Calculated properties

We ran rev-vdW-DF2 on B2H6 on O-terminated TiN(111), with a full O layer occupying the next N layer's sites (associative (non-dissociative) adsorption at 1.08 nm⁻²) (remark: not checked against measurements; an idealized termination) and found that its E_ads (negative for stable adsorption) is -0.22 eV.
We ran r2SCAN+rVV10 on atomic Cl adsorbed on Si0.5Ge0.5(100)-(2×1), with one Cl on each dimer atom (adsorbate density 0.82 nm^-2) (remark: not checked against measurements; distant slab atoms move, so it may depend on the cell's size; one random arrangement of the alloy; a bond of the surface opens) and found that its E_ads (negative for stable adsorption) is -1.91 eV and its adsorption energy with respect to 1/2 Cl2(g) is -0.60 eV.
We ran optB88-vdW//rev-vdW-DF2 on adsorbed AlBr on Mo(110) (remark: the same calculation in rev-vdW-DF2 missed its lab check; some starts fell apart, so it may be short-lived) and found that its adsorption energy (negative values indicate binding) is -2.69 eV and its formation energy, ΔE_form, using solid Al, HBr gas and H2 gas as references is -2.50 eV.
When Hf(OMe)4 adsorbed on Si(100)-(2×1), with one Cl on each dimer atom (associative (non-dissociative) adsorption at 0.85 nm⁻²) is calculated with rev-vdW-DF2//r2SCAN+rVV10 (remark: not checked against measurements; counts from the monomer, though the vapour can be largely dimers; at best metastable, as a reacted form is lower in r2SCAN+rVV10), the E_ads (negative for stable adsorption) is -0.40 eV.
We ran ωB97M-V//r2SCAN+rVV10 on OH adsorbed on bare α-quartz SiO2(0001), closed by siloxane bridges (coverage 0.70 per nm², intact) (remark: not checked against measurements; a bond of the surface opens) and found that its E_ads (negative for stable adsorption) is -0.90 eV.
We ran r2SCAN+rVV10//rev-vdW-DF2 on adsorbed H2O on the Si-terminated (011) surface of MnP-type RhSi (axis convention b < a < c) (remark: the same calculation in rev-vdW-DF2 missed its lab check) and found that its adsorption energy (negative values indicate binding) is -0.77 eV.
When adsorbed BH3 on Ir(111) is calculated with optB88-vdW//rev-vdW-DF2 (remark: the same calculation in rev-vdW-DF2 missed its lab check), the adsorption energy (negative values indicate binding) is -2.49 eV.
When AlCl3 adsorbate on a bare hexagonal La2O3(0001) slab (associative (non-dissociative) adsorption at 0.83 nm⁻²) is calculated with RPBE-D3//r2SCAN+rVV10 (remark: not checked against measurements; counts from the monomer, though the vapour can be largely dimers), the E_ads (negative for stable adsorption) is -2.92 eV.
When SiMe3(NHSiMe3) adsorbed on bare MgO(100) (associative (non-dissociative) adsorption at 0.71 nm⁻²) is calculated with rev-vdW-DF2//r2SCAN+rVV10 (remark: not checked against measurements), the E_ads (negative for stable adsorption) is -0.55 eV.
We ran RPA+rSE@PBEsol//r2SCAN+rVV10 on TiCl4 on the hydroxylated (0001) face of alpha-phase Al2O3 bearing 15.3 bridging OH nm⁻² (associative (non-dissociative) adsorption at 0.73 nm⁻²) (remark: not checked against measurements) and found that its E_ads (negative for stable adsorption) is -1.58 eV.
We ran r2SCAN+rVV10//rev-vdW-DF2 on Zn(iPr-amd)(C2H5) adsorbed on Cu(111) (iPr-amd: N,N'-diisopropylacetamidinate) (remark: the same calculation in rev-vdW-DF2 missed its lab check; some starts fell apart, so it may be short-lived) and found that its adsorption energy (negative values indicate binding) is -2.03 eV and its formation energy ΔEf with respect to solid zinc and gaseous CH4, NH3 and H2 is 7.88 eV.
We ran r2SCAN+rVV10 on Ti(OiPr)4 adsorbed on bare bixbyite In2O3(111) (associative (non-dissociative) adsorption at 0.56 nm⁻²) (remark: not checked against measurements) and found that its E_ads (negative for stable adsorption) is -3.18 eV.
We ran vdW-DF2 on acetylacetone (enol) adsorbed on Ru(0001), with a full layer of H in fcc hollows (associative (non-dissociative) adsorption at 0.99 nm⁻²) (remark: not checked against measurements) and found that its E_ads (negative for stable adsorption) is -0.53 eV.
When CO2 adsorbed on Al-terminated Al3Ti(110) is calculated with rev-vdW-DF2 (remark: this method missed its lab check), the adsorption energy (negative values indicate binding) is -0.83 eV and the formation energy relative to H2O(g), CH4(g) and H2(g) is 1.16 eV.
We ran r2SCAN+rVV10 on HNMe2 adsorbed on chlorinated rutile TiO2(110), with 2.6 terminal Cl and 2.6 bridging Cl per nm² (coverage 0.87 per nm², intact) (remark: not checked against measurements; depends on the slab's thickness) and found that its E_ads (negative for stable adsorption) is -1.63 eV.
When CoCl2 adsorbed on Si-terminated CoSi2(111) is calculated with optB88-vdW//rev-vdW-DF2 (remark: the same calculation in rev-vdW-DF2 missed its lab check), the adsorption energy (negative values indicate binding) is -3.37 eV and the formation energy, ΔE_form, using solid Co, HCl gas and H2 gas as references is -2.09 eV.
We ran optB88-vdW//rev-vdW-DF2 on Al(CH3CH(CH2)CH3)Cl2 on the Al/Co-terminated CoAl(110) surface (remark: the same calculation in rev-vdW-DF2 missed its lab check; some starts fell apart, so it may be short-lived) and found that its adsorption energy (negative values indicate binding) is -2.06 eV and its formation energy ΔEf with respect to solid aluminum and gaseous CH4, HCl and H2 is -1.92 eV.
When adsorbed H2S on a-Si2N2O with coverages of 1.7 nm⁻² NH2, 3.4 nm⁻² OH and 3.4 nm⁻² NH (associative (non-dissociative) adsorption at 0.85 nm⁻²) is calculated with RPBE-D3//r2SCAN+rVV10 (remark: not checked against measurements; one small patch, and a learned potential made the glass; the surface is metastable, as it has a lower form), the E_ads (negative for stable adsorption) is -0.43 eV.
We ran r2SCAN+rVV10//rev-vdW-DF2 on adsorbed I atom on Ti5Si3(0001) with mixed Si–Ti termination (remark: the same calculation in rev-vdW-DF2 missed its lab check; run without spin, with rev-vdW-DF2's change with spin added; the program warned about an electronic state) and found that its adsorption energy (negative values indicate binding) is -4.19 eV and its energy of formation from HI(g) and H2(g) is -3.10 eV.
When WF6 adsorbed on Co(0001) precovered with 1 ML H in fcc hollows (associative (non-dissociative) adsorption at 1.19 nm⁻²) is calculated with r2SCAN+rVV10 (remark: not checked against measurements), the E_ads (negative for stable adsorption) is -0.37 eV.
We ran HSE06-D3//r2SCAN+rVV10 on CO on a free-standing MoS2 monolayer (associative (non-dissociative) adsorption at 0.72 nm⁻²) (remark: not checked against measurements) and found that its E_ads (negative for stable adsorption) is -0.16 eV.
When CH3NCH2 adsorbed on Si-terminated ZrSi2(021) (axes c < a < b) is calculated with rev-vdW-DF2 (remark: this method missed its lab check), the adsorption energy (negative values indicate binding) is -1.79 eV and the formation energy relative to CH4(g), NH3(g) and H2(g) is 1.32 eV.
We ran ωB97M-V//r2SCAN+rVV10 on SiH3(NMe2) adsorbed on amorphous Si3N4 with 4.3 NH2 and 4.3 NH per nm² (associative (non-dissociative) adsorption at 0.86 nm⁻²) (remark: not checked against measurements; one small patch, and a learned potential made the glass; the surface is metastable, as it has a lower form) and found that its E_ads (negative for stable adsorption) is -0.64 eV.
We ran RPBE//rev-vdW-DF2 on AlHCl2 adsorbed on Al-terminated Al3Ta(110) (remark: the same calculation in rev-vdW-DF2 missed its lab check) and found that its adsorption energy (negative values indicate binding) is -1.50 eV and its formation energy, ΔE_form, using solid Al, HCl gas and H2 gas as references is -3.12 eV.
When Br atom adsorbed on the amorphous HfO2 surface at 6.7 OH/nm² (adsorbate density 0.84 nm^-2) is calculated with r2SCAN+rVV10 (remark: not checked against measurements; the gap nearly closes, so it's sensitive to the cell and method; one small patch, and a learned potential made the glass), the E_ads (negative for stable adsorption) is -1.14 eV and the adsorption energy with respect to 1/2 Br2(g) is 0.03 eV.
We ran HSE06-D3//r2SCAN+rVV10 on AlMe2(OiPr) adsorbed on 4H-SiC(0001), with one OH on each top Si atom (coverage 1.02 per nm², intact) (remark: not checked against measurements; an idealized termination; counts from the monomer, though the vapour can be largely dimers) and found that its E_ads (negative for stable adsorption) is -1.46 eV.
We ran rev-vdW-DF2 on HF(ads) on clean Re(0001) (associative (non-dissociative) adsorption at 0.95 nm⁻²) (remark: the same calculation in r2SCAN+rVV10 missed its lab check) and found that its E_ads (negative for stable adsorption) is -0.24 eV.
When OH adsorbed on a free monolayer of h-BN (coverage 0.74 per nm², intact) is calculated with rev-vdW-DF2//r2SCAN+rVV10 (remark: not checked against measurements), the E_ads (negative for stable adsorption) is -0.78 eV.
When HNMe2 adsorbed on bare C54-TiSi2(001) (associative (non-dissociative) adsorption at 0.64 nm⁻²) is calculated with rev-vdW-DF2 (remark: not checked against measurements; the thin slab distorts; the surface is metastable, as it has a lower form), the E_ads (negative for stable adsorption) is -1.40 eV.
When MoOI adsorbed on Si-terminated tetragonal MoSi2(112) is calculated with r2SCAN+rVV10//rev-vdW-DF2 (remark: the same calculation in rev-vdW-DF2 missed its lab check), the adsorption energy (negative values indicate binding) is -5.97 eV and the formation energy ΔEf with respect to solid molybdenum and gaseous HI, H2O and H2 is -2.73 eV.
When MeCpH adsorbed on Sc/Si-terminated ScSi(010) (axes c < a < b) (MeCpH: 1-methylcyclopentadiene) is calculated with optB88-vdW//rev-vdW-DF2 (remark: the same calculation in rev-vdW-DF2 missed its lab check), the adsorption energy (negative values indicate binding) is -1.56 eV and the energy of formation from CH4(g) and H2(g) is 4.88 eV.
We ran ωB97M-V//r2SCAN+rVV10 on CH4 on a free-standing WSe2 monolayer (associative (non-dissociative) adsorption at 0.66 nm⁻²) (remark: not checked against measurements) and found that its E_ads (negative for stable adsorption) is -0.14 eV.